| Crystal | Space group | System | Method | Remark | Specific surface energy [J m-2] | experimental value |
|---|---|---|---|---|---|---|
| Ca2BaSb2 (11-20) surface | P-3m1, No. 164 | 7.6 Å thick | PET-OMat-S (machine-learned potential) | - | 0.55 | - |
| FeB-type TiSi | Pnma | (010) surface, 9.1 Å film | DFT-LDA | doubtful: it includes the strain energy of another functional's geometry | 2.26 | - |
| magnesium silicon diphosphide (10-10) surface | R-3m, No. 166 | 4.1 Å thick | PET-OMat-S (machine-learned potential) | - | 0.71 | - |
| iridium ditelluride (010) surface | C2/m, No. 12 | 4.0 Å thick | RPBE | doubtful: it includes the strain energy of another functional's geometry | 0.54 | - |
| Sn2SSe (100) surface | Pmn21, No. 31 | 4.1 Å thick | vdW-DF | doubtful: it includes the strain energy of another functional's geometry | 0.25 | - |
| Al5N2P2As (11-20) surface | R3m, No. 160 | 5.4 Å thick | DFT (PBEsol) | - | 0.72 | - |
| Al2Ga2InSb5 (11-20) surface | R3m, No. 160 | 6.7 Å thick | SevenNet-0 (machine-learned potential) | - | 0.37 | - |
| NiFe (11-20) surface | P-6m2, No. 187 | 8.8 Å thick | DFT (PBE) | - | 2.18 | - |
| elemental iron (111) surface | Fm-3m, No. 225 | 7.9 Å thick | PET-OMat-S (machine-learned potential) | - | 2.50 | Fe (Im-3m): mean surface energy 1.95 J/m² (in ultra high vacuum or helium) |
| NbTi (100) surface | Cmmm, No. 65 | 4.9 Å thick | SevenNet-0 (machine-learned potential) | - | 2.12 | - |
| NbTi5N6 (100) surface | C2/m, No. 12 | 12.7 Å thick | MACE-MPA-0 (machine-learned potential) | - | 1.25 | - |
| B2NP (11-20) surface | R3m, No. 160 | 5.8 Å thick | DFT (PBEsol) | doubtful: it includes the strain energy of another functional's geometry | 0.21 | - |
| hcp copper (0001) surface | - | 14.9 Å thick | EAM (force field) | - | 1.85 | Cu (Fm-3m): mean surface energy 1.7 J/m² (solid-vapor) |
| Sb4S3Te3 (010) surface | C2/m, No. 12 | 8.1 Å thick | revPBE | doubtful: it includes the strain energy of another functional's geometry | 0.18 | - |
| MoSi | P213 | (001) surface, 9.7 Å film | DFT-LDA | doubtful: it includes the strain energy of another functional's geometry | 2.63 | - |
| M'-type yttrium orthotantalate (010) surface | - | 5.5 Å thick | MACE-MPA-0+D3(BJ) (machine-learned potential) | - | 0.83 | - |
| L12 Ni3Mn | Pm-3m | (111) surface, 6.1 Å film | DFT (PBEsol) | - | 2.42 | - |
| LaSbTe (101) surface | P4/nmm, No. 129 | 7.9 Å thick | DFT (PBE) | doubtful: it includes the strain energy of another functional's geometry | 0.51 | - |
| β-YPS (110) surface | C2/m, No. 12 | 16.1 Å thick | SevenNet-l3i5 (machine-learned potential) | - | 0.95 | - |
| monoclinic hafnium(IV) oxide (010) surface | P21/c, No. 14 | 10.3 Å thick | DFT (PBEsol) | doubtful: it includes the strain energy of another functional's geometry | 2.79 | - |
| Ta2NbC3 | I4/mmm | (110) surface, 4.5 Å film | DFT (PBE) | - | 1.70 | - |
| Al2AgNi (11-20) surface | R-3m, No. 166 | 4.2 Å thick | r2SCAN+rVV10 | doubtful: it includes the strain energy of another functional's geometry | 1.67 | - |
| Ni2Fe (001) surface | I4/mmm, No. 139 | 10.6 Å thick | MEAM (force field) | - | 2.09 | - |
| wurtzite InN | P63mc | (11-20) surface, 9.0 Å film | revTPSS | doubtful: it includes the strain energy of another functional's geometry | 1.35 | - |